{"formula": "Sr5NbN5", "sg": "Pbcm", "case": "at 300 K", "xc": "r2SCAN", "median phonon MFP for thermal transport [nm]": 29, "median velocity of the phonons responsible for heat conduction [km s⁻¹]": 2.6, "median τ of heat-carrying phonons [ps]": 11}
{"formula": "Chevrel phase Mo6CeS8", "case": "at 600 K", "xc": "r2SCAN", "median phonon MFP for thermal transport [nm]": 17, "median velocity of the phonons responsible for heat conduction [km s⁻¹]": 2.7, "median τ of heat-carrying phonons [ps]": 6.3}